A two-dimensional crystal of tungsten molybdenum selenide (W₂MoSe₆) was studied in PBEsol, where its electron affinity equals 3.60 eV.
CsTlBr3 in Fm-3m was studied in vdW-DF2, where its volume equals 44.3 Å³ per atom.
the Nb-Bi compound NbBi in I4₁md (biaxially strained by -1.6% in the (001) plane) was studied in LDA, where its lowest optical phonon at the zone centre (negative if imaginary) equals 86.14 cm⁻¹.
FeCo3PtNi3 in P-4m2 was studied in vdW-DF-cx, where its density of states within about 0.2 eV of the Fermi level equals 1.150 states/eV per atom, its spin polarisation near the Fermi level equals -58.10 % and its largest spin moment on one atom equals 2.621 μB.
In the lab, Co (fcc, Fm-3m) shows a saturation moment per atom of 1.751 μB (extrapolated from measurements above the hcp-fcc transformation). Co in Fm-3m (spins ferromagnetic) was studied in r2SCAN, where its net magnetic moment equals 1.84 μB per atom.
lutetium gallium oxide (LuGaO₃) in R3c was studied in PBE, where its elastic constant C33 equals 166.4 GPa, its elastic constant C44 equals 58.93 GPa, its Poisson's ratio (Hill average) equals 0.300, its longitudinal speed of sound in a polycrystal equals 5.208 km/s, its transverse speed of sound in a polycrystal equals 2.786 km/s and its elastic Debye temperature equals 407.3 K.
When unstrained Fe3O4 (Fd-3m) is measured, the ordered moment is 4 μB (powder, for Fe, 298 K, A (tetrahedral) site, room temperature uncertain). Within PBE, magnetite (Fe₃O₄) in Fd-3m (uniaxial strain ε = -1.2% along [111]) (remark: not the ground state; doubtful: the cells may be in different spin or electronic states, so their differences needn't come from the stated change) is found to have a density of states within about 0.4 eV of the Fermi level of 0.912 states/eV per atom, a spin polarisation near the Fermi level of -46.71 %, a largest spin moment on one atom of 3.833 μB, an energy relative to the unstrained cell of -22.35 meV/atom and a uniaxial stress, positive in tension of -0.439 GPa.
ordered Mg₀.₂₅Zn₀.₇₅S₀.₅Se₀.₅ in Pm ([001], [100] shear strain component = +1.2%) was studied in PBE, where its energy relative to the unstrained cell equals 0.219 meV/atom and its shear stress equals 0.262 GPa.
Within PET-OMat-S (machine-learned potential), NiAs-type MnSe in P6₃/mmc (biaxially strained by +2% in the (0001) plane) is found to have a lowest optical phonon at the zone centre (negative if imaginary) of 118.9 cm⁻¹.
When unstrained ZnSe (F-43m) is measured, the band gap is 2.67 eV (300 K, direct). Within HSE06@PBE, zinc selenide (ZnSe) in P6₃mc (same cell size and shape as ZnS) is found to have a calculated band gap of 3.20 eV.
Within PBEsol, the Ru-Cu-Al compound RuCuAl₄ in P2₁/m (uniaxial strain ε = -1.5% along [001]) is found to have a lattice constant a of 4.137 Å, a lattice constant b of 5.648 Å, a lattice constant c of 8.153 Å, a density of 4.759 g/cm³, a mean distance to the nearest neighbour of 2.469 Å and a shortest distance from Al to its first shell of neighbours of 2.459 Å.
Within PBEsol, Pb2ZrTaO6 in P4/mmm is found to have a formation energy of -2.33 eV per atom.
rubidium osmium oxide (RbOs₂O₆) in Fd-3m was studied in LDA, where its density of states within about 0.4 eV of the Fermi level equals 0.599 states/eV per atom.
Within GFN1-xTB (tight binding), ordered Ge₀.₆₂₅Si₀.₃₇₅ in P3m1 (biaxially strained by +1.5% in the (0001) plane) is found to have an energy relative to the unstrained cell of 4.940 meV/atom and a mean in-plane stress, positive in tension of 2.198 GPa.
cesium bismuth niobium oxide (CsBiNb₂O₇) in P4/mmm was studied in PBE (remark: doubtful: it includes the strain energy of another functional's geometry), where its formation energy equals -2.26 eV per atom.
Within PBEsol, Mg₂AsCl in R3m (same cell size and shape as Mg₂PCl) is found to have a lowest optical phonon at the zone centre (negative if imaginary) of 49.40 cm⁻¹.
ordered Al₀.₇₅Ga₀.₂₅N in Pm was studied in PBE, where its lowest optical phonon at the zone centre (negative if imaginary) equals 172.3 cm⁻¹.
Within rev-vdW-DF2, WHfS₃Se in P3m1 is found to have a volume of 20.7 Å³ per atom.
bismuth ruthenium oxide (BiRuO₃) in R3c was studied in r2SCAN, where its formation energy equals -1.08 eV per atom.
Within GW (G0W0 from LDA), ordered Zr₀.₅Hf₀.₅O₂ in P4/mmm (at p = 15 GPa) is found to have a calculated smallest direct gap of 5.231 eV.
Within PET-MAD-S 1.6 (machine-learned potential), zinc hafnium oxide (ZnHfO₃) in R3c is found to have a volume of 11.6 Å³ per atom.
bismuth titanium aluminum oxide (Bi₂TiAlO₆) in Amm2 (uniaxial strain ε = -2% along [010]) was studied in PBEsol, where its longest distance from O to its first shell of neighbours equals 2.269 Å and its mean transverse strain equals 0.546 %.
Within PBE, Cs3InI3Br3 in R3m (at 1 GPa) is found to have a volume of 47.6 Å³ per atom.
ordered InGa₀.₅Al₀.₅O₃ in R3 (+3% (11-20) biaxial strain, out-of-plane dimension fixed) was studied in HSE06@PBE, where its calculated smallest direct gap equals 3.352 eV.